formula & case & theory & remark & transition-state energy referenced to the reactants at infinite separation [eV] & E_TS − E_IS, with the adsorbed state as initial state (IS) [eV] \\
\hline
OH-terminated amorphous HfO2 (6.7 OH nm⁻²) & reaction Hf(NMe2)4 → HfC8H24N4(H)* (in which the surface's O-H bond parts, with what it took from the surface in brackets; Hf(NMe2)4 = tetrakis(dimethylamido)hafnium) at a full inhibitor layer of butyl(dimethylamino)dimethylsilane (bound by SiMe2(nBu)(NMe2) + H* → SiC6H15* + C2H7N; 2.5 per nm²), 1.19 nm² cell & r²SCAN+rVV10 & not checked against measurements; one patch of a glass that a learned potential made & 0.60 & 1.33 \\